Sc2H3 [Pm-3m, No. 221]
functional: DFT (r2SCAN)
density: 2.88 g/cm³
energy above competing phases: 380 meV/atom
cohesive energy: 3.31 eV/atom
states at Fermi level: 0.66 per eV per atom

CaTiN2 [P4/nmm, No. 129]
functional: r2SCAN, of the electrons alone, at long wavelengths
refractive index: 2.717
birefringence: 0.130